{"compound": "Hg1 I1 Lu1 Se1", "space_group": "Cmcm, no. 63", "method": "hybrid DFT (HSE06)", "computed band gap [eV]": 1.4}
{"compound": "Ba1 Hg2 In6", "space_group": "P4/mmm, no. 123", "system": "wavelength: 633, thickness: 10", "method": "PBEsol, from the optical spectrum", "free-carrier plasma energy [eV]": 5.17}